Relaxed structures from a DFT study of Co on Al's site in LaAlO3 (R-3c)

They can include metastable forms, forms that only their symmetry keeps from distorting, and reference structures, such as a clean host or a free molecule. Many lattices were held, and may come from another functional. Learned potentials proposed many of the starting structures, and made any amorphous part.

A supercell with the defect (31 Al, 1 Co, 32 La and 96 O atoms), relaxed in r2SCAN:
160
Lattice="0 0 -13.1112 0 -12.3987 4.3704 -10.7376 6.1994 4.3704" pbc="T T T"
La 0 0 -9.859
O -1.255 -7.124 -9.831
O -0.164 -4.653 -9.828
O -3.94 -2.48 -9.83
O -1.256 -2.184 -9.843
O -2.851 -0.009 -9.827
La -8.063 4.653 -9.826
Al 0 -3.098 -8.742
Al -2.683 1.549 -8.742
O -2.518 -6.196 -7.652
O -1.43 -3.726 -7.651
O -5.2 -1.545 -7.653
O -1.428 -8.667 -7.642
La -0.001 -6.195 -7.65
O -4.115 -4.02 -7.641
La -2.682 -1.547 -7.645
O -6.798 0.631 -7.644
O -1.43 0.635 -7.642
O -4.113 0.924 -7.649
O -7.884 3.103 -7.649
La -5.366 3.098 -7.65
O -9.484 5.26 -7.635
Al -2.684 -4.649 -6.555
Al -5.368 0 -6.556
Al 0 0 -6.556
Al -0.004 -9.282 -6.544
O -1.256 -10.221 -5.465
O -3.94 -9.933 -5.468
O -5.535 -7.752 -5.458
La -2.689 -7.749 -5.462
O -0.171 -7.749 -5.456
O -9.29 -5.586 -5.468
O -3.939 -5.573 -5.46
O -6.623 -5.279 -5.473
O -1.254 -5.279 -5.469
La -10.736 -3.111 -5.456
O -8.218 -3.104 -5.458
La -5.365 -3.098 -5.461
O -2.85 -3.102 -5.459
La 0 -3.096 -5.466
O -6.624 -0.924 -5.462
O -1.257 -0.922 -5.461
O -9.306 -0.632 -5.469
O -3.94 -0.631 -5.467
La -8.054 1.547 -5.463
O -5.537 1.547 -5.46
La -2.68 1.548 -5.466
O -9.303 3.728 -5.46
Al -5.369 -6.2 -4.371
Al 0 -6.199 -4.37
Al -8.053 -1.55 -4.37
Al -2.683 -1.549 -4.369
Al -5.369 3.1 -4.37
O -2.518 -9.295 -3.284
La 0 -9.302 -3.275
O -4.114 -7.118 -3.271
O -6.798 -6.827 -3.279
O -1.431 -6.823 -3.277
La -8.063 -4.656 -3.285
O -10.552 -4.637 -3.275
O -5.203 -4.648 -3.282
La -2.687 -4.649 -3.278
O -6.799 -2.468 -3.272
O -1.426 -2.471 -3.274
O -9.484 -2.173 -3.275
O -4.113 -2.177 -3.281
O -7.887 0.004 -3.284
La -5.371 -0.003 -3.279
O -2.52 0.003 -3.279
La 0 0 -3.252
O -9.483 2.183 -3.272
O -4.12 2.18 -3.274
O -6.801 2.476 -3.28
O -10.575 4.652 -3.283
La -8.057 4.651 -3.275
Al -8.036 -7.755 -2.174
Al -2.684 -7.749 -2.185
Al -5.369 -3.1 -2.185
Al -8.053 1.55 -2.186
Al -2.702 1.555 -2.197
O -0.163 -10.851 -1.087
O -3.937 -8.675 -1.091
O -6.618 -8.379 -1.096
O -1.254 -8.382 -1.099
O -8.217 -6.203 -1.091
La -5.366 -6.196 -1.091
O -2.851 -6.203 -1.087
La 0.001 -6.204 -1.091
O -6.625 -4.022 -1.09
O -1.253 -4.026 -1.095
O -9.312 -3.728 -1.097
O -3.938 -3.732 -1.098
La -8.05 -1.55 -1.093
O -5.535 -1.552 -1.088
O -0.186 -1.563 -1.095
La -2.675 -1.544 -1.085
O -9.307 0.623 -1.093
O -3.939 0.628 -1.091
O -6.624 0.918 -1.099
O -8.219 3.095 -1.087
La -5.372 3.101 -1.091
Al 0 -9.3 0.002
Al -8.054 -4.65 -0.001
Al -2.684 -4.649 0
Al -5.368 0 0
Co 0 0 0
Al -8.054 4.65 0.001
O -1.434 -9.927 1.09
O -5.2 -7.746 1.09
La -2.683 -7.747 1.093
O -6.798 -5.568 1.097
O -1.431 -5.567 1.099
O -9.48 -5.277 1.091
O -4.114 -5.275 1.092
O -7.888 -3.098 1.088
La -5.372 -3.101 1.091
O -2.519 -3.095 1.088
La -0.001 -3.088 1.085
O -9.483 -0.921 1.099
O -4.115 -0.92 1.102
O -6.798 -0.626 1.09
O -1.448 -0.613 1.098
O -10.566 1.55 1.085
La -8.049 1.55 1.091
O -5.203 1.553 1.087
O -6.798 3.733 1.098
O -9.482 4.022 1.094
Al -5.369 -6.2 2.186
Al 0 -6.199 2.185
Al -8.053 -1.55 2.185
Al -2.697 -1.562 2.197
Al -10.734 3.082 2.174
Al -5.369 3.1 2.185
O -1.253 -11.459 3.265
O -2.854 -9.302 3.278
O -6.625 -7.123 3.279
O -9.308 -6.835 3.272
O -3.939 -6.831 3.273
La -8.056 -4.652 3.275
O -5.538 -4.654 3.282
La -2.682 -4.654 3.279
O -9.307 -2.473 3.281
O -6.622 -2.18 3.27
O -8.219 -0.003 3.282
La -5.37 0.002 3.278
O -6.625 2.175 3.279
O -9.309 2.467 3.272
Al -2.684 -7.749 4.37
Al -5.369 -3.1 4.37
Al -8.054 1.55 4.371
La -2.675 -10.853 5.456
O -4.113 -8.374 5.462
O -7.887 -6.191 5.457
La -5.368 -6.201 5.463
O -9.481 -4.016 5.472
O -6.797 -3.719 5.459
O -10.574 -1.547 5.457
La -8.056 -1.546 5.462
O -9.482 0.924 5.461
Al -8.04 -4.637 6.544
